{"compound": "amorphous gallium zinc oxide with an atomic Ga:Zn ratio of 1:1", "system": "90 O atoms, non-defective cell, melt-quench realization 7", "method": "r²SCAN with semicore states", "remark": "such values missed their lab check; a learned potential made the glass", "all-site mean magnitude of C_Q (e²qQ/h) for ¹⁷O [MHz]": 4.08, "site-averaged magnitude of the ¹⁷O NMR quadrupolar coupling C_Q (60 sites with 3 metal atoms in the first coordination shell) [MHz]": 4.78, "site-averaged magnitude of the ¹⁷O NMR quadrupolar coupling C_Q (30 sites with 4 metal atoms in the first coordination shell) [MHz]": 2.69}